Simulation summary

We ran TM on a neutral Se-site vacancy (VSe) (site 5 of 7) in Hf$_2$SSe$_7$Zr$_2$ (No. 156) (48-atom cell) (remark: doubtful: the moment doesn't fit the electron count, so bands are partly filled on this k-mesh) and found that its net spin moment of the cell is 1.129 μB and its largest spin moment on one atom is 0.154 μB.
We ran PBEsol+SOC on a neutral H interstitial in Fr2Na3Br5 (C2/m) (30-atom cell) and found that its net spin moment of the cell is 0.995 μB and its largest orbital moment on one atom, in size is 0.002 μB.
When a neutral Cd-on-Te antisite (site 2 of 4) in Cd2STe (R3m) (48-atom cell) is calculated with SOGGA (remark: doubtful: the moment doesn't fit the electron count, so bands are partly filled on this k-mesh), the net spin moment of the cell is 1.556 μB and the largest spin moment on one atom is 0.116 μB.
We ran HLE17 on Si substituting for P (site 2 of 2) in CsP2H3O6 (P-1) (1 in 4) and found that its net spin moment of the cell is 0.999 μB and its largest spin moment on one atom is 0.126 μB.
We ran PBEsol on Cu substituting for Co (CuCo) in melilite-type CoGe$_2$O$_7$Sr$_2$ (1 in 4) and found that its net spin moment of the cell is 10 μB and its largest spin moment on one atom is 2.494 μB.
We ran r2SCAN on Mg substituting for Ti (Mg$_{Ti}$) in MnSe$_4$TiV (No. 1) (1 in 4) and found that its net spin moment of the cell is 0.001 μB and its largest spin moment on one atom is 4.394 μB.
We ran r2SCAN+rVV10 on Co substituting for Zn (CoZn) (site 4 of 7) in MgO$_8$Zn$_7$ (No. 160) (1 in 21) and found that its net spin moment of the cell is 3.03 μB and its largest spin moment on one atom is 2.502 μB.
We ran r2SCAN+rVV10 on As substituting for O (AsO) (site 1 of 2) in tetragonal O$_4$Pb$_3$ (1 in 16) and found that its net spin moment of the cell is 1 μB and its largest spin moment on one atom is 0.403 μB.
We ran DD-PBE0 on a neutral Al antisite on the Se site (AlSe) in AlAtSe (No. 12) (36-atom cell) and found that its net spin moment of the cell is 1 μB and its largest spin moment on one atom is 0.117 μB.
When a neutral F-site vacancy (VF) (3-fold site) in BaF$_5$La (No. 15) (28-atom cell) is calculated with r2SCAN, the net spin moment of the cell is 1 μB and the largest spin moment on one atom is 0.095 μB.
We ran LDA on Ta substituting for Ge in chalcopyrite CdGeP2 (I-42d) (1 in 8) and found that its net spin moment of the cell is 0.916 μB and its largest spin moment on one atom is 0.388 μB.
When a neutral In vacancy (site 2 of 5) in In5Al3As8 (Pm) (32-atom cell) is calculated with LDA (remark: doubtful: the moment doesn't fit the electron count, so bands are partly filled on this k-mesh), the net spin moment of the cell is 0.672 μB and the largest spin moment on one atom is 0.173 μB.
We ran r2SCAN+D3(BJ)-ATM on H substituting for O in scheelite-type SrMoO4 (I41/a) (12.5% H) and found that its net spin moment of the cell is 1 μB.
When Na substituting for Mg (NaMg) in As$_3$Mg$_2$PSi$_2$ (No. 5) (1 in 8) is calculated with v2-sregTM, the net spin moment of the cell is 0.995 μB and the largest spin moment on one atom is 0.213 μB.
When Ru substituting for Cd (RuCd) in As$_2$Cd (No. 98) (1 in 8) is calculated with PBEsol+SOC, the net spin moment of the cell is 1.911 μB, the largest spin moment on one atom is 1.108 μB and the largest orbital moment on one atom, in size is 0.180 μB.
We ran LDA on Hf substituting for Al in AlSb (F-43m) (1 in 27) (remark: doubtful) and found that its net spin moment of the cell is 0.004 μB and its largest spin moment on one atom is 0.002 μB.